| crystal | space group | system | theory | result |
|---|---|---|---|---|
| C54-titanium disilicide | - | Ru substituting for Ti, 1 in 12 | r2SCAN meta-GGA | density of states within about 0.4 eV of the Fermi energy 0.311 states/eV per atom |
| TiMo$_2$Se$_6$ | P3m1, #156 | neutral vacant Mo site (site 1 of 2), 36-atom cell | MS1 | density of states within about 0.4 eV of the Fermi energy 0.370 states/eV per atom |
| Sr$_4$BiP$_2$ | I$\bar{4}$2d, #122 | Si substituting for Bi, 1 in 4 | DFT (PBEsol) | density of states within about 0.4 eV of the Fermi energy 0.725 states/eV per atom |
| TiTaC$_2$ | I4$_1$/amd, #141 | O substituting for C, 1 in 16 | r2SCAN-L | density of states within about 0.4 eV of the Fermi energy 0.281 states/eV per atom |
| Ti$_3$TaRu$_3$Co | P4mm, #99 | neutral Co on the Ru site (next to 1 Co, 5 Ru and 8 Ti), 32-atom cell | r2SCAN meta-GGA | density of states within about 0.4 eV of the Fermi energy 0.415 states/eV per atom; spin polarization near the Fermi level 38.06 %; net spin magnetisation per cell 7.951 μ_B; maximum site-projected spin moment 1.660 μ_B |
| Zr$_6$AuSn | Pm$\bar{3}$, #200 | neutral vacant Zr site, 32-atom cell | HSE06 hybrid DFT | density of states within about 0.4 eV of the Fermi energy 0.741 states/eV per atom |
| NbMo$_7$ | P4/mmm, #123 | - | r2SCAN+SOC | density of states within about 0.4 eV of the Fermi energy 0.501 states/eV per atom |
| Mg$_3$Ru$_2$Ga$_3$ | P$\bar{6}$2m, #189 | Pt substituting for Ru, 1 in 6 | HSE06 hybrid DFT | density of states within about 0.4 eV of the Fermi energy 0.354 states/eV per atom |
| WReSSe3 | Pmn21 | - | rVV10 | density of states within about 0.4 eV of the Fermi energy 0.475 states/eV per atom; polycrystalline shear modulus in the Voigt-Reuss-Hill approximation 29.45 GPa; Hill Young's modulus E$_H$ 74.37 GPa; ν$_H$ 0.263 |
| ordered Hf$_{0.25}$Zr$_{0.75}$Se$_{1.5}$Te$_{0.5}$ | P3m1, #156 | Bi substituting for Se (site 2 of 6), 1 in 18 | r2SCAN meta-GGA | density of states within about 0.4 eV of the Fermi energy 0.234 states/eV per atom |
| Sc$_2$Al | P6$_3$/mmc, #194 | Zn substituting for Al, 1 in 12 | r2SCAN meta-GGA | density of states within about 0.4 eV of the Fermi energy 0.988 states/eV per atom |
| MnFe$_4$Co$_2$Ni | I4/mmm, #139 | neutral Mn on the Ni site, 32-atom cell | r2SCAN meta-GGA | density of states within about 0.4 eV of the Fermi energy 0.619 states/eV per atom; spin polarization near the Fermi level -42.86 %; net spin magnetisation per cell 77.38 μ_B; maximum site-projected spin moment 3.067 μ_B |
| Pd$_3$SbO$_8$ | R$\bar{3}$m, #166 | - | r2SCAN meta-GGA | density of states within about 0.4 eV of the Fermi energy 0.453 states/eV per atom |
| La$_2$Zn$_5$Al$_3$ | P$\bar{4}$m2, #115 | neutral vacant Al site (4-fold site), 40-atom cell | r2SCAN meta-GGA | density of states within about 0.4 eV of the Fermi energy 0.468 states/eV per atom |
| TiTa$_2$Sb | P4$_2$/mmc, #131 | Hf substituting for Ti, 1 in 8 | r2SCAN meta-GGA | density of states within about 0.4 eV of the Fermi energy 0.938 states/eV per atom |
| Zr6TiC7 | R-3m | neutral N interstitial, 42-atom cell | DFT-LDA | density of states within about 0.4 eV of the Fermi energy 0.216 states/eV per atom |
| MgLaSi$_2$ | I4$_1$/amd, #141 | neutral Mg on the Si site (3-fold site), 32-atom cell | DFT (PBEsol) | density of states within about 0.4 eV of the Fermi energy 0.272 states/eV per atom |
| B2 PdCu | - | Mg substituting for Pd, 12.5% Mg | HSE06 hybrid DFT | density of states within about 0.4 eV of the Fermi energy 0.181 states/eV per atom |
| Hf$_3$Ta$_2$NbN$_6$ | P3m1, #156 | - | optB86b-vdW | density of states within about 0.4 eV of the Fermi energy 0.290 states/eV per atom |
| Rh$_3$NiZn$_4$ | P4/mmm, #123 | Au substituting for Ni, 1 in 4 | TM | density of states within about 0.4 eV of the Fermi energy 0.564 states/eV per atom |
| Hf$_2$GaC | R$\bar{3}$m, #166 | neutral vacant Hf site, 28-atom cell | r2SCAN meta-GGA | density of states within about 0.4 eV of the Fermi energy 0.382 states/eV per atom |
| Cu$_4$Zn$_3$ | R$\bar{3}$, #148 | Ga substituting for Zn, 1 in 12 | HSE06 hybrid DFT | density of states within about 0.4 eV of the Fermi energy 0.218 states/eV per atom |
| Mg2Sc2Ag3Zn | P-4m2 | Cd substituting for Mg, 12.5% Cd | r2SCAN meta-GGA | density of states within about 0.4 eV of the Fermi energy 0.542 states/eV per atom |
| Ca$_3$Ir$_2$Si$_4$ | C2/m, #12 | neutral native Ir interstitial, 27-atom cell | r2SCAN+SOC | density of states within about 0.4 eV of the Fermi energy 0.349 states/eV per atom |